Simulation summary

We ran PBE on tetragonal NiCoFe2 (space group P4/mmm, no. 123) and found that its lowest q = 0 optical phonon frequency ν_opt (minus sign if imaginary) is 174.7 cm-1.
We ran PBE on orthorhombic Pd2CoTi3Ge3 (space group Amm2, no. 38) and found that its lowest q = 0 optical phonon frequency ν_opt (minus sign if imaginary) is 53.46 cm-1.
When Li2GaAlO4 (space group C2/m) is calculated with SevenNet-0 (machine-learned potential), the lowest q = 0 optical phonon frequency ν_opt (minus sign if imaginary) is 197.7 cm-1.
When In5PAs4 (space group R3m) is calculated with SevenNet-l3i5 (machine-learned potential), the lowest q = 0 optical phonon frequency ν_opt (minus sign if imaginary) is 32.55 cm-1.